Calculated properties

ωB97M-V/C-PCM//B3LYP-D4 predicts that the aqueous oxidation of the Ge-Ge bond of GeH3-GeH3 (a cluster model of germanium) by H2O2 (3 further explicit waters, etchant at 1 mol/L, one-step oxidation) (remark: this method missed its lab check) has a Gibbs energy of the reactant complex relative to the separated reactants (25 °C) of 39.1 kJ/mol and a Gibbs energy of the product complex relative to the separated reactants (25 °C) of -318.8 kJ/mol.

LC-ωPBE-D3(BJ)/SMD//B3LYP-D4 gives the rupture of the boron–oxygen bond of B(OH)2–OSi(OH)3, a molecular model of borosilicate glass, through H3O⁺-mediated acid hydrolysis in water (1 further explicit water, etchant at 1 mol/L, associative path) (remark: this method missed its lab check; with so few waters the separated reactants lie too high, so the etchant seems too reactive) a Gibbs energy of the reactant complex relative to the separated reactants (25 °C) of 19.7 kJ/mol, a Gibbs energy of the first transition state relative to the separated reactants (B-O forms, 25 °C) of 58.3 kJ/mol, a Gibbs energy of the first intermediate relative to the separated reactants (adduct, 25 °C) of 48.3 kJ/mol, a Gibbs energy of the second intermediate relative to the separated reactants (adduct, 25 °C) of 70.8 kJ/mol, a Gibbs energy of the third transition state relative to the separated reactants (B-O breaks and H transfer, 25 °C) of 74.2 kJ/mol and a Gibbs energy of the product complex relative to the separated reactants (25 °C) of 33.6 kJ/mol.

r²SCAN-D4/SMD//B3LYP-D4 predicts that OH⁻-induced splitting of Si(OH)3-OSi(OH)3 (SiO2 model cluster) at its Si–O bond under aqueous conditions (3 further explicit waters, etchant at 1 mol/L, associative path) (remark: this method missed its lab check) has a Gibbs energy of the reactant complex relative to the separated reactants (25 °C) of -37.5 kJ/mol, a Gibbs energy of the first transition state relative to the separated reactants (Si-O forms and H transfer, 25 °C) of 7.1 kJ/mol, a Gibbs energy of the intermediate relative to the separated reactants (adduct, 25 °C) of -5.0 kJ/mol, a Gibbs energy of the second transition state relative to the separated reactants (Si-O breaks, 25 °C) of 13.4 kJ/mol and a Gibbs energy of the product complex relative to the separated reactants (25 °C) of -27.4 kJ/mol.

ωB97M-V/C-PCM//B3LYP-D4 gives the aqueous cleavage of the Ge-O bond of Ge(OH)3-OH by HCl (3 further explicit waters, etchant at 1 mol/L, its parts already together, associative path) (remark: this method missed its lab check) a Gibbs energy of the reactant complex relative to the separated reactants (25 °C) of 15.0 kJ/mol, a Gibbs energy of the first transition state relative to the separated reactants (Ge-Cl forms, 25 °C) of 20.2 kJ/mol, a Gibbs energy of the first intermediate relative to the separated reactants (adduct, 25 °C) of 11.4 kJ/mol, a Gibbs energy of the second intermediate relative to the separated reactants (adduct, 25 °C) of -5.1 kJ/mol, a Gibbs energy of the third transition state relative to the separated reactants (Ge-O breaks, 25 °C) of 8.0 kJ/mol and a Gibbs energy of the product complex relative to the separated reactants (25 °C) of -0.7 kJ/mol.

r²SCAN-D4/SMD//B3LYP-D4 gives strained SiO2 etching by HF2⁻(aq) (ring cluster Si(OH)2O(SiH2O)2, Si-O bond broken at Si(OH)2-O) (3 further explicit waters, etchant at 1 mol/L, associative path) (remark: this method missed its lab check) a Gibbs energy of the reactant complex relative to the separated reactants (25 °C) of 5.2 kJ/mol, a Gibbs energy of the first transition state relative to the separated reactants (Si-F forms, 25 °C) of 35.0 kJ/mol, a Gibbs energy of the intermediate relative to the separated reactants (adduct, 25 °C) of 21.6 kJ/mol, a Gibbs energy of the second transition state relative to the separated reactants (Si-O breaks and H transfer, 25 °C) of 25.7 kJ/mol and a Gibbs energy of the product complex relative to the separated reactants (25 °C) of -19.2 kJ/mol.

ωB97M-V/C-PCM//B3LYP-D4 predicts that the aqueous cleavage of the Si-O bond of Si(OH)3-OSO2OH (a cluster model of SiO2 in sulfuric acid) by H3PO4 (3 further explicit waters, etchant at 1 mol/L, associative path) (remark: this method missed its lab check) has a Gibbs energy of the reactant complex relative to the separated reactants (25 °C) of -18.4 kJ/mol, a Gibbs energy of the first transition state relative to the separated reactants (Si-O forms, 25 °C) of 12.6 kJ/mol, a Gibbs energy of the intermediate relative to the separated reactants (adduct, 25 °C) of 18.5 kJ/mol and a Gibbs energy of the product complex relative to the separated reactants (25 °C) of -24.9 kJ/mol.

LC-ωPBE-D3(BJ)/SMD//B3LYP-D4 gives the aqueous cleavage of the Sn-O bond of Sn(OH)3-OSi(OH)3 (a cluster model of a silicate of Sn) by HF (3 further explicit waters, etchant at 1 mol/L, a path on which the metal first binds the new group) (remark: this method missed its lab check; includes the metal's uptake of water; the metal may hold too few waters; forms with a further bridge, which can be much lower, were left out) a Gibbs energy of the reactant complex relative to the separated reactants (25 °C) of -43.8 kJ/mol, a Gibbs energy of the first transition state relative to the separated reactants (Sn-F forms and 2 H transfers, 25 °C) of 4.7 kJ/mol, a Gibbs energy of the intermediate relative to the separated reactants (with the bond whole and a new group other than water on the metal, 25 °C) of -34.8 kJ/mol, a Gibbs energy of the second transition state relative to the separated reactants (Sn-O breaks, 25 °C) of -16.9 kJ/mol and a Gibbs energy of the product complex relative to the separated reactants (25 °C) of -46.4 kJ/mol.

r²SCAN-D4/SMD//B3LYP-D4 predicts that aqueous Si–C bond cleavage by H2O, assisted by NH3, in the low-k organosilicate model cluster Si(OSiH3)3-CH3 (3 further explicit waters, etchant at 1 mol/L, associative path) (remark: this method missed its lab check) has a Gibbs energy of the reactant complex relative to the separated reactants (25 °C) of 32.2 kJ/mol, a Gibbs energy of the first transition state relative to the separated reactants (Si-O forms and H transfer, 25 °C) of 62.4 kJ/mol, a Gibbs energy of the intermediate relative to the separated reactants (adduct, 25 °C) of 54.6 kJ/mol, a Gibbs energy of the second transition state relative to the separated reactants (Si-C breaks and H transfer, 25 °C) of 157.1 kJ/mol and a Gibbs energy of the product complex relative to the separated reactants (25 °C) of -81.9 kJ/mol.